First-principles data

Compound; Symmetry; Case; Method; Frequency of the lowest Γ-point optical mode (negative values denote imaginary frequencies) [cm^-1]
ordered In0.75Ga0.25As0.75Sb0.25; Pm; under uniaxial strain of -0.75% in the [001] direction; DFT (PBEsol); 30.90